| formula | case | theory | remark | electron effective mass m* [mₑ] | measured |
|---|---|---|---|---|---|
| rutile titanium dioxide | -3% biaxial strain parallel to (001), zero out-of-plane strain | DFT-PBEsol | doubtful | 0.80 | unstrained TiO2 (anatase, I41/amd): electron mass 1 m_e (approximate) |